DFT results

| Crystal | Space group | Functional | Remark | Ti₄N–Hf₄N mixing energy (Cmmm endmembers as reference) [meV atom⁻¹] |
|---|---|---|---|---|
| Hf₂Ti₂N | Cmmm | RPA@r2SCAN | doubtful: the cell and its end members may not have kept one structure | 4.517 |